Compound; Space group; System; Theory; Remark; Result
MnF5; P21; (011) surface, terminated by F over F and F, from the bulk band edges; HSE06; The electron affinity lies outside the usual range, so it may be wrong; valence band maximum below the vacuum level 11.5 eV
AlGeP; P3m1; sulfur-for-phosphorus substitution, 1b position, fractional coordinates 1/3, 2/3, 0.08; r2SCAN with HSE06 band edges; further charges may be stable; "(+/0) defect level above the top of the valence band 1.25 eV; (+/0) defect level below the bottom of the conduction band 0.04 eV"
InAuZr; F-43m; (311) surface, terminated by half a layer of Au over In, from the bulk band edges; r²SCAN; -; valence band maximum below the vacuum level 4.5 eV
2H-tungsten disulphide; P63/mmc; defect pair of a chlorine-for-sulfur substitution and a tantalum-for-tungsten substitution; HSE06; -; "Eb for EF at the VBM (positive if bound) 0.77 eV; Eb for EF at midgap (positive if bound) 0.77 eV; Eb for EF at the CBM (positive if bound) 0.38 eV; Eb for neutral pair from neutral constituents (positive if bound) 1.89 eV"
SnCdAsP; I212121; aluminum-for-tin substitution, optimal growth conditions for forming the defect; r2SCAN+rVV10 with HSE06 band edges; -; "formation energy E_f of the defect with charge +1 for a Fermi level at the top of the valence band 1.39 eV; formation energy E_f of the defect with charge 0 for a Fermi level at the top of the valence band 0.88 eV; formation energy E_f of the defect with charge -1 for a Fermi level at the top of the valence band 0.91 eV"
Bi2CaSr2; P-3m1; (0001) surface, terminated by Sr over Bi; r2SCAN+rVV10; -; specific surface energy 0.5 J m⁻²
ordered Mg0.25Hg0.75Te; Pmn21; (010) surface, terminated by MgHgTe2 over Hg2Te2, from the bulk band edges; HSE06; -; valence band maximum below the vacuum level 5.5 eV
stannite Cu2CdSnS4; I-42m; neutral Sn vacancy, Sn-rich; r²SCAN; -; formation energy before relaxation 4.19 eV
ZnMgLa2S5; Cmc21; (100) surface, terminated by ZnMgLa2S5 over ZnMgLa2S5; r²SCAN; -; specific surface energy 1.1 J m⁻²
ordered FeSe1.5S0.5; Pm; (001) surface, terminated by Se over Fe and Se and, on the other side, terminated by Se over Fe and S; r²SCAN; -; "mean surface excess energy per unit area 1.12 J m⁻²; E_CBM − ESS (lowest unoccupied surface state) 0.72 eV; average isotropic surface stress (positive = tensile) 1.1 N/m"
H-type La2Si2O7; P-1; (001) surface, ending in O over LaO3, from the bulk band edges; r²SCAN; -; valence band maximum below the vacuum level 6.6 eV
monoclinic hafnium dioxide; -; defect pair of a calcium-for-hafnium substitution and a silicon-for-hafnium substitution; r²SCAN; -; metastable (-/2-) defect level above the top of the valence band 0.71 eV
magnesia; Fm-3m; interstitial lithium; r2SCAN with HSE06 band edges; -; "(+/0) defect level above the top of the valence band 6.49 eV; (+/0) defect level below the bottom of the conduction band 0.05 eV"
SmNaSe2; R-3m; sodium-on-samarium antisite defect; r2SCAN+rVV10 with HSE06 band edges; "further charges may be stable; 4f levels left out"; "(-/2-) defect level above the top of the valence band 0.63 eV; (-/2-) defect level below the bottom of the conduction band 1.91 eV"
β-gallia; -; Ta_i migration, +3 charge state; RPA+ on r2SCAN's orbitals; "In r2SCAN a form with the displaced host atom further from the guest, or the host further rearranged, lies up to 0.5 eV below the lowest compact form; this method missed its lab check"; ΔEm ([0 0 1] direction) 1.38 eV
ordered Hg0.25Cd0.75Te; P-4m2; -; r2SCAN+rVV10; -; cell volume per atom 35 Å3/atom
L10 PdMn; P4/mmm; (001) surface, terminated by half a layer of Mn over Pd; r²SCAN; -; vertical relaxation of surface manganese (negative towards the centre of the slab) -0.24 Å
CsHSi2O5; Pnma; (011) surface, terminated by half a layer of H over O, from the bulk band edges; r²SCAN; -; valence band maximum below the vacuum level 6.3 eV
CaTaO2N; Pmc21; (110) surface, ending in O over Ta, O and Ca2ON; r²SCAN; -; isotropic part of the surface stress tensor (positive for tension) 0.0 N/m
GexSr1−xTe (x = 0.743); Fm-3m; disordered solid solution; r2SCAN+rVV10; -; formation enthalpy -0.5 eV per atom
Zn2MnBa2As2O2; I4/mmm; (001) surface, terminated by half a layer of Ba over As and, on the other side, terminated by half a layer of Ba over MnO2; r²SCAN; -; "mean surface excess energy per unit area 0.83 J m⁻²; average isotropic surface stress (positive = tensile) 0.8 N/m"
Pt3Nb2; Immm; neutral vacancy on the platinum sublattice, Wyckoff position 4i (0, 0, 0.2), Pt-rich limit; r²SCAN; -; formation energy E_f 2.4 eV
LaZrNi2Ge2; P-3m1; (10-11) surface, ending in Zr over Ni and, on the other side, ending in Ni over Ge; r²SCAN; -; "mean surface excess energy per unit area 1.61 J m⁻²; average isotropic surface stress (positive = tensile) 0.7 N/m"
calcium-ferrite-type Co2CaO4; -; chlorine-for-oxygen substitution, 4c site at fractional coordinates (0.3, 0.25, 0.85), growth optimized for forming this defect; r2SCAN with HSE06 band edges; further charges may be stable; formation energy with the Fermi level at midgap 3.06 eV
IrCuF6; P-1; (10-1) surface, terminated by half a layer of F over 2 F, CuIr, 2 F, 2 F, 2 F, CuIr, 2 F, 2 F, 2 F, CuIr, 2 F and 2 F, from the bulk band edges; HSE06; -; electron affinity (EA) 6.5 eV
ordered ZnTe0.25Se0.75; P-43m; zinc diffusion via vacancies, ion charge: 2, path: the easiest; HSE06 on a learned potential's paths; -; diffusion barrier 1.05 eV
CdMg2Te3; Cc; lithium-for-cadmium substitution; DD-RSH-CAM; further charges may be stable; "(+/-) defect level above the top of the valence band 0.54 eV; (+/-) defect level below the bottom of the conduction band 2.76 eV"
fluorite calcium fluoride; -; calcium self-interstitial; r2SCAN with HSE06 band edges; -; "(2+/+) defect level above the top of the valence band 8.08 eV; (2+/+) defect level below the bottom of the conduction band 1.37 eV; (+/0) defect level above the top of the valence band 8.91 eV; (+/0) defect level below the bottom of the conduction band 0.54 eV"
SrLaPd4In2; P-6m2; (10-10) surface, ending in SrPd2 over LaPd2 and, on the other side, ending in 2 In over LaPd2; r²SCAN; -; "mean surface excess energy per unit area 1.08 J m⁻²; average isotropic surface stress (positive = tensile) 0.9 N/m"
Bi2Ca2Se5; P-3m1; vacancy on the selenium sublattice, crystallographic site 2d, x/a = 1/3, y/b = 2/3, z/c = 0.41; r2SCAN+rVV10 with HSE06 band edges; -; "unpaired electron number in the q = +2 state 0.00; unpaired electron number in the q = +1 state 1; unpaired electron number in the q = 0 state 0.00; unpaired electron number in the q = -2 state 0.00"
diamond-cubic Ge; Fd-3m; In on Ge's site next to interstitial H; r²SCAN; -; Eb for (In_Ge–H_i) (q = 0) formed from In_Ge (q = -1) + H_i (q = +1) (positive if bound) 0.64 eV
yttrium scandate; P63cm; vacancy on the yttrium sublattice, Wyckoff position 4b at (1/3, 2/3, 0.04), growth conditions that minimize the defect formation energy; r2SCAN with HSE06 band edges; -; formation energy E_f of the defect with charge -3 for a Fermi level at the top of the valence band 11.05 eV